First-principles data

formula & space group & theory & result \\
\hline
SnHg2STeSe & Cmcm, no. 63 & mTASK & density of states within about 0.4 eV of the Fermi level 0.294 states/eV per atom \\
Ba7Sc3N2 & I4/mmm & DFT (r2SCAN) & density of states within about 0.4 eV of the Fermi level 1.501 states/eV per atom \\
PuSn2 & Cmmm & DFT (PBEsol) & density of states within about 0.4 eV of the Fermi level 2.304 states/eV per atom; largest spin moment on one atom 5.153 μB \\
TaMoCN & P3m1 & DFT (r2SCAN) & density of states within about 0.4 eV of the Fermi level 0.375 states/eV per atom \\